Calculated properties

The (001) facet of gamma-Zn₃(PO₄)₂ (No. 14) was studied in r²SCAN, where its E_surf equals 0.7 J/m².
Within r²SCAN, the (001) facet of Ag₂HgSiSe₄ (No. 121) is found to have an ionization potential of 5.1 eV.